r²SCAN gives Ga2PtMgSr (#44) a reflectivity at 450 nm of 53 %, a reflectivity at 550 nm of 66 %, a reflectivity at 633 nm of 63 % and a reflectivity at 650 nm of 63 %.

r²SCAN predicts that AlPt3Mg2 (#65) has an avg. Bader charge (Mg) of 1.62 e, an avg. Bader charge (Pt) of -1.80 e and an avg. Bader charge (Al) of 2.14 e.

r2SCAN+rVV10 gives U2CeCs3S6 (#12) an avg. Bader vol. (Cs) of 36.6 Å^3, an avg. Bader vol. (Ce) of 21.0 Å^3, an avg. Bader vol. (U) of 21.8 Å^3 and an avg. Bader vol. (S) of 32.5 Å^3.

r²SCAN predicts that BaRu3Ge6 (Cmcm) has a reflectivity at 450 nm of 46 %, a reflectivity at 550 nm of 43 %, a reflectivity at 633 nm of 42 % and a reflectivity at 650 nm of 43 %.